MgZnHg$_4$S$_6$ (Cm, No. 8) by WC -> calculated E$_{gap}$ 0.46 eV
NpAl$_2$ (Fd$\bar{3}$m, No. 227) by r2SCAN -> DOS near E$_F$ (about ±0.2 eV) 0.786 states/eV per atom, spin polarization near the Fermi level 37.65 %, maximum local spin moment 3.901 μ_B [measured: ordered moment = 1.6 μB (MgCu2 type, for Np)]
Zr2Ti2Zn (Cmmm) by HSE06 -> heat of formation -0.02 eV per atom
L12 TiAl$_3$ (Pm$\bar{3}$m, No. 221) by PBEsol (remark: without LO-TO splitting) -> highest Γ-point phonon frequency 353 1/cm